r2SCAN+rVV10 with HSE06 band edges run on zinc telluride, O-for-Te substitution (O_Te) finished: no-phonon line energy for hole trapping by the defect in charge state -1 = 1.69 eV, relaxation energy for hole capture in charge state -1 = 0.13 eV, average phonon energy for hole capture in charge state -1 = 22 meV, classical activation energy for non-radiative capture of a hole by the defect with charge -1 = 4.80 eV, emission peak energy for radiative hole capture in charge state -1 = 1.56 eV, 300 K emission peak width (FWHM) for capture of a VBM hole by the -1 charge state = 0.20 eV
r2SCAN+U+rVV10 run on MnIBr (space group P2_1/c, no. 14) finished: monolayer EA = 3.30 eV, monolayer total magnetic moment = 5 μB per formula unit, layer thickness between outermost atomic planes = 3.50 Å, relaxation strain of the exfoliated layer = 0.0 %, bulk interlayer spacing = 6.68 Å, minimum interlayer atom–atom distance = 4.01 Å